First-principles data

| crystal | space group | functional | remark | energy of mixing from SnSi2O6 and SnHf2O6 in the C222 structure [meV/atom] |
|---|---|---|---|---|
| SnHfSiO6 | P2 | RPBE | doubtful: the cell and its end members may not have kept one structure | -5.583 |